First-principles data

rutile GeO2 (space group P42/mnm), (001) surface, 5.8 Å film; HSE06@PBE; VBM depth below vacuum 9.5 eV
2H-SiC (space group P63mc), (10-10) surface, 5.3 Å film, hydrogen-capped; GGA-PBEsol; VBM depth below vacuum 5.1 eV
akimotoite (MgSiO3) (space group R-3), (0001) surface, 4.6 Å film; GGA-PBEsol; VBM depth below vacuum 4.5 eV
SnSi5 (space group Imm2), (010) surface, 17.8 Å film, hydrogen-capped; WC; VBM depth below vacuum 4.2 eV
HfSnO4 (space group C2/m), (100) surface, 10.5 Å film; HSE06@PBE; VBM depth below vacuum 7.3 eV
wurtzite AlP (11-20) surface, 11.7 Å film; HSE06@PBE; VBM depth below vacuum 6.2 eV
beta-ZrNCl, 2D sheet, 1 layer; LDA; VBM depth below vacuum 6.9 eV
Li2O (space group Fm-3m), (110) surface, 14.7 Å film; HSE06@PBE; VBM depth below vacuum 6.2 eV
wurtzite InAs (10-10) surface, 7.4 Å film; HSE06+D3(BJ); VBM depth below vacuum 5.3 eV [lab value: InAs (F-43m): ionisation energy 5.3 eV (photoemission threshold)]
Hg4ZnS5 (space group R3m), (11-20) surface, 4.2 Å film; HSE06+D4; VBM depth below vacuum 6.3 eV
ordered Ge0.5Si0.5O2 (010) surface (space group Cmmm, No. 65), 9.2 Å film; HSE06@PBE; VBM depth below vacuum 8.9 eV
Ga2Al3As5, (100) film, about 8 Å thick ({110} on the underlying cubic axes), with P for the outermost As; vdW-DF; VBM depth below vacuum 5.4 eV
Cs3HF2 (001) surface (space group Immm, No. 71), 19.2 Å film; GGA-PBEsol; VBM depth below vacuum 2.9 eV
Hg3SeTe2 (100) surface (space group I-4m2, No. 119), 9.0 Å film; GGA-PBEsol; VBM depth below vacuum 5.0 eV
BiSbSeTe2 (space group R3m, No. 160), 2D sheet, 3 layers; r²SCAN (remark: doubtful); VBM depth below vacuum 4.8 eV
rock salt PbTe (001) surface (space group Fm-3m, No. 225), 9.7 Å film; WC; VBM depth below vacuum 4.6 eV [lab value: PbTe (Fm-3m): ionisation energy 5 eV (sum of gap and electron affinity)]
rhombohedral SbI3 (space group R-3, No. 148), 2D sheet, 2 layers; LDA; VBM depth below vacuum 6.0 eV
CsLiCrO4 (space group F-43m), (110) surface, 14.5 Å film; r²SCAN (remark: doubtful); VBM depth below vacuum 6.6 eV
chalcopyrite AgInTe2 (110) surface, 9.3 Å film; r²SCAN; VBM depth below vacuum 5.4 eV
SiO2 (110) surface (space group C2221, No. 20), 4.3 Å film; HSE06@PBE; VBM depth below vacuum 9.7 eV [lab value: SiO2 (amorphous): ionisation energy 9.4 eV]
ordered Ga0.5Al0.5N (11-20) surface (space group P3m1, No. 156), 9.4 Å film; HSE06@PBE; VBM depth below vacuum 6.7 eV
ferroelectric LiTaO3 (11-20) surface (space group R3c, No. 161), 10.3 Å film; HSE06@PBE; VBM depth below vacuum 8.0 eV
cotunnite-type CaH2 (010) surface, 8.9 Å film; GGA-PBEsol; VBM depth below vacuum 4.5 eV
GeS, 2D sheet; HSE06; VBM depth below vacuum 5.6 eV
ordered Mg0.4Zn0.6Te (010) surface (space group R3m, No. 160), 8.7 Å film; HSE06+D3(BJ)-ATM; VBM depth below vacuum 6.0 eV
InNbO4 (001) surface (space group P2/c, No. 13), 10.3 Å film; GGA-PBEsol; VBM depth below vacuum 6.8 eV
ordered AlP0.6Sb0.4 (11-20) surface (space group R3m, No. 160), 8.2 Å film; GGA-PBE; VBM depth below vacuum 5.1 eV
MgGeN2 (11-20) surface (space group P3m1, No. 156), 8.1 Å film; GGA-PBE; VBM depth below vacuum 4.9 eV
NaAgO (110) surface (space group F-43m, No. 216), 5.9 Å film; GGA-PBEsol; VBM depth below vacuum 3.8 eV
SnO2 (100) surface (space group P42/nmc, No. 137), 14.4 Å film; GGA-PBE; VBM depth below vacuum 6.6 eV [lab value: SnO2 (P42/mnm): ionisation energy 7.9 eV (valence band maximum relative to vacuum)]
MgZnO2 (space group P3m1), (11-20) surface, 6.5 Å film; r²SCAN; VBM depth below vacuum 5.9 eV
ZnO, (100) slab, about 11 Å thick, with Mg for the outermost Zn; r²SCAN; VBM depth below vacuum 5.3 eV